First-principles data

PBE+D3 gives stishovite (SiO2) (P42/mnm) (remark: doubtful: it includes the strain energy of another functional's geometry) a relative energy E_rel (reference: P43212 structure) of 14.20 meV atom⁻¹.